Computed values

reaction CH2NH* → CH2* + NH* on Si/Ti-terminated C54-TiSi2(131) (axes a < b < c) by r2SCAN+rVV10//rev-vdW-DF2 (remark: the same calculation in rev-vdW-DF2 missed its lab check) => activation barrier from the adsorbed reactant 1.21 eV, energy of the transition state relative to the gas-phase reactant -1.23 eV
amorphous Ga2O3, Ga atom (bonded to 6 O; 3.67 Å from the defect) at interstitial H (charge -1; as H on metal; nearest metals Ga at 1.6 Å, Ga at 2.5 Å, Ga at 2.6 Å, Ga at 2.8 Å and Ga at 3.7 Å) by r²SCAN (remark: such values missed their lab check; a learned potential made the glass; usually not the lowest form at this charge; includes a lasting rearrangement of the glass) => quadrupole coupling C_Q of ⁷¹Ga -22.0 MHz, field-gradient asymmetry η 0.22
reaction Cu(hfac)(vtms)* → Cu(vtms)* + hfac* on Al-terminated θ-CuAl2(001), hfac: hexafluoroacetylacetonate, vtms: vinyltrimethylsilane, SiC5H12 by harmonic transition-state theory on optB88-vdW//rev-vdW-DF2 (remark: the same calculation in rev-vdW-DF2 missed its lab check on barriers; the barrier may be too low, as DFT didn't follow the whole path; it probably has a faster way to split) => log10 of the forward rate constant in s⁻¹ (200 °C) 11.9, log10 of the forward rate constant in s⁻¹ (300 °C) 12.1, log10 of the forward rate constant in s⁻¹ (400 °C) 12.2, log10 of the reaction probability per collision from the gas (300 °C) 0.0
copper (No. 225), isolated 1.86 nm thick (111) slab, thickness: 9 atomic layers, top-side adsorbate: ordered F at 9 atoms/nm², temperature: 300 K, transport direction: [10-1] by PBEsol on rescaled r2SCAN geometries (remark: not checked against measurements) => ballistic conductance per width (Fermi level shifted by -0.2 eV) 21.1 G₀/nm, ballistic conductance per width (Fermi level shifted by -0.1 eV) 21.5 G₀/nm, ballistic conductance per width (Fermi level shifted by +0.1 eV) 20.2 G₀/nm, ballistic conductance per width (Fermi level shifted by +0.2 eV) 20.5 G₀/nm
*AlFI → *AlF + *I on the Al/Ni-terminated NiAl(110) facet by harmonic transition-state theory on optB88-vdW//rev-vdW-DF2 (remark: the same calculation in rev-vdW-DF2 missed its lab check on barriers) => log10 of the forward rate constant in s⁻¹ (200 °C) 10.6, log10 of the forward rate constant in s⁻¹ (300 °C) 11.0, log10 of the forward rate constant in s⁻¹ (400 °C) 11.3, log10 of the backward rate constant in s⁻¹ (300 °C, per site at unit coverages) 10.9
aqueous conversion of [WO3(H3SiO4)]⁻ (tetrahedral, singlet, ligand bound by 1 O, protonated at O ×3) to [WO2(H3SiO4)(OH)2]⁻ (square pyramidal, singlet, ligand bound by 1 O, protonated at O ×3), balanced by liquid water; ligand, in any protonation state: silicate by LC-ωPBE-D3(BJ)/SMD//B3LYP-D4 with no outer waters (remark: not checked against measurements) => standard Gibbs energy change at 25 °C 11.1 kJ/mol
gas-phase dissociative electron attachment e⁻ + tBuI → tBu⁻ + I, parent molecule: tert-butyl iodide by ωB97M-V//ωB97X-D3(BJ) (remark: not checked against measurements) => thermochemical threshold energy at 0 K 2.35 eV
iridium (100) surface, bare before adsorption, with 27.2 × 10¹⁴ H atoms/cm² adsorbed, surface area of 1.18 nm² per cell by r2SCAN+rVV10 (remark: from a provisional projection) => mean ICOHP of the intact back bonds to Ir before the modification (surface Ir bonded to 4 H of the added atoms) -1.62 eV, mean ICOHP of the intact back bonds to Ir after the modification (surface Ir bonded to 4 H of the added atoms) -1.25 eV
pristine RuAl(110), C atom (in C10H9Ru; bonded to H and 2 C, and to 2 Ru of the surface) of reacted RuCp2 (split into C10H9Ru (on Al and Ru) and H (on Ru)), areal coverage of 1.00 per square nanometer by PBEsol ΔSCF on r2SCAN+rVV10 geometries (remark: its lab check passed, but had no case like this; other products may be lower) => core-level C 1s binding energy (from the Fermi level, calibrated to one measured line) 284.83 eV
rutile tin dioxide, aluminum dopant on a tin site by HSE06 (remark: a charge may not be stable; the host's gap may be too narrow; not checked against measurements) => transition level above valence band (0/-1) 0.76 eV, transition level below conduction band (0/-1) 2.11 eV
wurtzite zinc oxide by RPBE//rev-vdW-DF2 (remark: not checked against measurements; has imaginary modes) => harmonic free energy of formation at 200 °C (from solid Zn and O2 gas at 1 bar) -1.048 eV/atom, harmonic free energy of formation at 300 °C (from solid Zn and O2 gas at 1 bar) -0.998 eV/atom, harmonic free energy of formation at 400 °C (from solid Zn and O2 gas at 1 bar) -0.948 eV/atom
cyclo[C(CH2CH3)(SiI)CHCHCHCH](ads) on NiSi2(111), Si-terminated by RPBE//rev-vdW-DF2 (remark: the same calculation in rev-vdW-DF2 missed its lab check) => formation energy (against CH4(g), SiH4(g), HI(g) and H2(g)) 7.64 eV